When the gas-phase oxidative addition Rh(EtCp) + H2S → RhH(EtCp)(SH) is calculated with CCSD(T)//ωB97X-D3(BJ) (remark: the same calculation in ωB97M-V missed its lab check on transition metals' reaction enthalpies), the molar reaction enthalpy Δ$_r$H at T = 298 K is -233.3 kJ/mol.

We ran PW6B95-D3(BJ)//ωB97X-D3(BJ) on the gas-phase proton-transfer ligand exchange between AlH(CH3)2 and (CH3)2NNH2 forming AlH(CH3N(CH3)NH)(CH3) + CH4 and found that its molar reaction enthalpy Δ$_r$H at T = 298 K is -115.2 kJ/mol.

We ran ωB97M-V//ωB97X-D3(BJ) on the gas-phase addition step Nb((CH$_3$)$_3$CN)(N(CH$_3$)$_2$)3 + HI → Nb((CH$_3$)$_3$CNH)(N(CH$_3$)$_2$)3I (remark: not checked against measurements) and found that its molar reaction enthalpy Δ$_r$H at T = 298 K is -124.6 kJ/mol, its Gibbs free energy of the products relative to the reactants at 100 °C and 1 bar is -68.3 kJ/mol, its Gibbs free energy of the products relative to the reactants at 200 °C and 1 bar is -53.1 kJ/mol, its Gibbs free energy of the products relative to the reactants at 300 °C and 1 bar is -37.9 kJ/mol and its Gibbs free energy of the products relative to the reactants at 400 °C and 1 bar is -22.9 kJ/mol.

When the gas-phase formation of BI$_3$ and HCl from BClI$_2$ and HI by protonolysis is calculated with r2SCAN-D4//ωB97X-D3(BJ), the molar reaction enthalpy Δ$_r$H at T = 298 K is 25.5 kJ/mol.

When the formation of SiCl(CH$_2$)(CH$_3$)$_2$ and HCl from SiCl(CH$_3$)$_3$ and a free Cl atom via gas-phase abstraction is calculated with CCSD(T)//ωB97X-D3(BJ), the molar reaction enthalpy Δ$_r$H at T = 298 K is -3.1 kJ/mol.

When the gas-phase abstraction Mo((CH3)3CN)2(N(CH3)2)2 + CH3 → Mo((CH3)3CN)2(CH3NCH2)(N(CH3)2) + CH4 is calculated with r2SCAN-D4//ωB97X-D3(BJ) (remark: the same calculation in ωB97M-V missed its lab check on transition metals' reaction enthalpies), the molar reaction enthalpy Δ$_r$H at T = 298 K is -71.5 kJ/mol.

When the gas-phase silylation W((CH3)3CN)2(N(CH3)2)2 + Si2H6 → W((CH3)3CN)2(N(CH3)2)(SiH3) + SiH3N(CH3)2 is calculated with PW6B95-D3(BJ)//ωB97X-D3(BJ) (remark: not checked against measurements), the molar reaction enthalpy Δ$_r$H at T = 298 K is -5.3 kJ/mol.

We ran r2SCAN-D4//ωB97X-D3(BJ) on the gas-phase abstraction Ni(Me-amd)2 + CH3 → Ni(CH3NC(CH2)NCH3)(Me-amd) + CH4 (Me-amd: N,N'-dimethylacetamidinate) (remark: the same calculation in ωB97M-V missed its lab check on transition metals' reaction enthalpies) and found that its molar reaction enthalpy Δ$_r$H at T = 298 K is -47.9 kJ/mol.